First-principles data

Task: estimate the LAK result for trigonal CaCrMoO₆ (space group P312, no. 149).
Answer: electronic density of states near the Fermi level (within about 0.2 eV) 0.428 states/eV per atom, spin polarization near the Fermi level 100 % and largest on-site spin moment 2.123 μ_B

Q: What does PBE0@PBE give for CdSnO3 (space group R32) (-1.5% biaxial strain in the (11-20) plane)?
A: The theoretical VBM–CBM gap is 2.68 eV.
Measurements on unstrained CdSnO3 (perovskite) find a band gap of 3.0 eV.

Task: estimate the r2SCAN+rVV10 result for monoclinic ScTaO₄ (space group P2₁/c, no. 14).
Answer: theoretical lowest direct band-gap energy E_dir 4.144 eV

Task: estimate the LAK result for Nb₂CSn MAX phase.
Answer: electronic density of states near the Fermi level (within about 0.2 eV) 0.407 states/eV per atom

Task: estimate the DFT-PBEsol result for monoclinic ordered Hf₀.₂₅Ti₀.₇₅O₂ (space group Pm, no. 6) ((001) in-plane biaxial strain of +2%, no out-of-plane cell relaxation).
Answer: average nearest-neighbor distance 1.880 Å, shortest Hf–neighbor distance in the first coordination shell 1.948 Å and maximum distance from Hf to its first-shell neighbors 2.120 Å

Q: What does DFT (LDA) give for orthorhombic ordered W₀.₅Mo₀.₅N (space group Pmm2, no. 25) (ε_[100] = +2%, uniaxial) (remark: doubtful: the average over energy may be far from the value at the Fermi level itself, and can even change the other way)?
A: The electronic density of states near the Fermi level (within about 0.2 eV) is 0.535 states/eV per atom.

Task: estimate the PET-OMat-S (machine-learned potential) result for tetragonal K₂TaSbO₆ (space group P4/mmm, no. 123).
Answer: lowest optical phonon frequency at Γ (imaginary shown as negative) 18.50 cm-1

Task: estimate the PET-OMAD-S (machine-learned potential) result for trigonal ordered Sn₀.₅Ge₀.₅ (space group P3m1, no. 156).
Answer: bulk modulus 49 GPa

Q: What does DFT-r2SCAN give for In2AlN3 (space group Immm)?
A: The theoretical VBM–CBM gap is 1.39 eV.

Task: estimate the LDA (VWN) result for tetragonal PdNi₃ (space group P4/mmm, no. 123) (ε_[110] = -3.6%, uniaxial).
Answer: electronic density of states near the Fermi level (within about 0.2 eV) 1.824 states/eV per atom, spin polarization near the Fermi level -76.64 % and largest on-site spin moment 0.700 μ_B

Task: estimate the PBE+D3(BJ) result for CuPt-type In₀.₅Ga₀.₅P (+1.5% biaxial strain parallel to (0001)).
Answer: effective mass of electrons 0.07 m0
In the lab, In0.5Ga0.5P (partially ordered, R3m) shows an electron mass of 0.08 m_e (film, from linear shift of interface free-electron to acceptor line in GaAs/In0.5Ga0.5P heterostructure, magneto-photoluminescence).

Q: What does DFT-PBE give for Li2Ca4HgCd (space group R-3m)?
A: The bulk modulus is 31 GPa.